Simulation summary

Crystal, Space group, Theory, Result
MgUI6, C2/c, r²SCAN+rVV10, magnetisation μ_0M 0.072 T
Ti4Co3Zn, Pmmm, r²SCAN, magnetisation μ_0M 0.28 T; spin polarisation at the Fermi level 71 %
Zr3Fe8Sn, R3m, r²SCAN, magnetisation μ_0M 1.05 T; spin polarisation at the Fermi level -21 %
Rh2NiSb, Pmmn, r²SCAN, magnetisation μ_0M 0.18 T; spin polarisation at the Fermi level -38 %
Sr2Ni2In, Cmmm, r²SCAN, magnetisation μ_0M 0.042 T; spin polarisation at the Fermi level -12 %
Hf2Co7, Fmmm, r²SCAN, magnetisation μ_0M 0.98 T; spin polarisation at the Fermi level -58 %
Cs2K(CO3)2, C2/m, r²SCAN, magnetisation μ_0M 0.058 T; spin polarisation at the Fermi level -100 %
K3Ca2PtO6, C2/m, r²SCAN, magnetisation μ_0M 0.066 T; spin polarisation at the Fermi level -100 %
Ba2CaNi3F12, R-3m, r²SCAN+U, magnetisation μ_0M 0.093 T
Y10IrSb5, Pmc21, r²SCAN+rVV10, magnetisation μ_0M 0.061 T; spin polarisation at the Fermi level -2 %
Ti4Mn3Fe, P4/mmm, r²SCAN, magnetisation μ_0M 0.30 T; spin polarisation at the Fermi level -70 %
LaTi2Fe9, R-3m, r²SCAN, magnetisation μ_0M 1.22 T; spin polarisation at the Fermi level -45 %